Ge:Ti (Fd-3m, [Ti] = 6.8×10²⁰ cm⁻³, 1.56% of Ge sites), neutral dopants in a periodic supercell, undoped r2SCAN lattice parameters, without SOC, CBM taken at L by r2SCAN meta-GGA (remark: not checked against measurements; other states lie between the host-like edges) -> computed occupied–unoccupied gap of the doped cell on the sampled k-grid 0.544 eV
crystalline silicon (Fd-3m) doped to 1.5×10²¹ cm⁻³ with substitutional selenium (3.12 atomic percent), neutral dopants on a regular lattice, r2SCAN cell of the dopant-free crystal, SOC off by HSE06 on r2SCAN geometries (remark: not checked against measurements; a negative gap means that bands overlap; its carriers are neither clearly free nor bound) -> computed occupied–unoccupied gap of the doped cell on the sampled k-grid -0.041 eV
rutile GeO2 (P42/mnm) with Nb on 6.25% of the Ge sites (2.2×10²¹ cm⁻³), periodic array of neutral dopants, at the undoped r2SCAN lattice, no spin-orbit coupling by TASK on r2SCAN geometries (remark: not checked against measurements; other states lie between the host-like edges) -> computed occupied–unoccupied gap of the doped cell on the sampled k-grid 0.817 eV
O-doped 4H-SiC (P6₃mc, 3.0×10²¹ cm⁻³, 6.25% of Si sites substituted), r2SCAN cell dimensions of the dopant-free crystal, periodic neutral dopants, k site 4-fold coordinated by C, local point group m, spin-orbit effects excluded by r2SCAN meta-GGA (remark: not checked against measurements; the structure may be peculiar to so small a cell; another form is close in energy, and other methods may prefer it) -> computed occupied–unoccupied gap of the doped cell on the sampled k-grid 2.103 eV
β-phase Ga₂O₃ (C2/m) at a doping level of 1.6×10²¹ cm⁻³ (P substituting for 4.17% of the Ga atoms), neutral dopant in a periodic supercell, site coordinated by 4 O, undoped r2SCAN lattice parameters, C_s site symmetry, without SOC by HSE06 on r2SCAN geometries (remark: not checked against measurements; another form is close in energy, and other methods may prefer it) -> computed occupied–unoccupied gap of the doped cell on the sampled k-grid 1.712 eV
Sb-doped 2H-MoS₂ (P63/mmc, 6.25% of S sites substituted, 2.3×10²¹ cm⁻³), bulk layered structure, periodically repeated neutral impurities, r2SCAN+rVV10 lattice of the pure host, spin-orbit coupling not included by HSE06 on r2SCAN+rVV10 geometries (remark: not checked against measurements; a negative gap means that bands overlap; its carriers just fill a band of the ordered array, and might be free in a random alloy) -> computed occupied–unoccupied gap of the doped cell on the sampled k-grid -0.076 eV
rutile GeO2 (P42/mnm) with W on 6.25% of the Ge sites (2.2×10²¹ cm⁻³), periodic array of neutral dopants, at the undoped r2SCAN lattice, site symmetry mmm, no spin-orbit coupling by HSE06 on r2SCAN geometries (remark: not checked against measurements; another form is close in energy, and other methods may prefer it; other states lie between the host-like edges) -> computed occupied–unoccupied gap of the doped cell on the sampled k-grid 0.866 eV